Computed values

AM05 gives Ru10TiTa (Imm2) (remark: doubtful: it includes the strain energy of another functional's geometry) a formation energy of -0.09 eV per atom.
HSE06 predicts that Rh5Ta (Cmmm) has a formation energy of -0.53 eV per atom.
optB86b-vdW gives Cu3NiZr4 (P4/mmm) a formation energy of -0.19 eV per atom.
r2SCAN+D3(BJ) predicts that H2AlCl5 (P1) has a formation energy of -1.19 eV per atom.
SOGGA gives Fe2C (I4/mcm) a formation energy of 0.20 eV per atom. Measurements on Fe2C (phase not stated) find a formation enthalpy of 20.6 kJ/mol (298 K).
r2SCAN gives Sc2CrS4 (C2/m) a formation energy of -1.81 eV per atom.
LDA gives Al3Ga2P3Sb2 (R3m) (remark: doubtful: it includes the strain energy of another functional's geometry) a formation energy of -0.31 eV per atom.
optB88-vdW gives WTi3CN3 (P4/mmm) (remark: doubtful: it includes the strain energy of another functional's geometry) a formation energy of -1.36 eV per atom.
LDA gives GaCa3O (Pm-3m) a formation energy of -1.58 eV per atom.
PBEsol gives BeNaAs (P63/mmc) a formation energy of -0.37 eV per atom.
optB88-vdW predicts that TaV2Ru (F-43m) (remark: doubtful: it includes the strain energy of another functional's geometry) has a formation energy of -0.26 eV per atom.
rev-vdW-DF2 gives YScN2 (Pmmn) (remark: doubtful: it includes the strain energy of another functional's geometry) a formation energy of -2.05 eV per atom.